{"compound": "ScCuIn₂", "space_group": "I4/mmm", "method": "r2SCAN+rVV10", "formation energy [eV/atom]": -0.39}
{"compound": "CaPdSn₂", "space_group": "Cmcm", "method": "r2SCAN", "formation energy [eV/atom]": -0.69}
{"compound": "LuAM (Lu₄Al₂O₉)", "space_group": "P2₁/c", "method": "PBE0", "formation energy [eV/atom]": -3.51}
{"compound": "GdGaGe", "space_group": "P3m1", "method": "r2SCAN", "formation energy [eV/atom]": -0.73}
{"compound": "cesium trivanadate (CsV₃O₈)", "space_group": "P2₁/m", "method": "r2SCAN", "formation energy [eV/atom]": -2.55}
{"compound": "CaAgO₂", "space_group": "C2/m", "method": "HSEsol", "formation energy [eV/atom]": -1.57}
{"compound": "Fe₂Co₃Ga", "space_group": "P3̄m1", "method": "PBEsol", "formation energy [eV/atom]": -0.16}
{"compound": "Sr₃Ge₂N₂", "space_group": "P2₁/m", "method": "r2SCAN", "formation energy [eV/atom]": -0.81}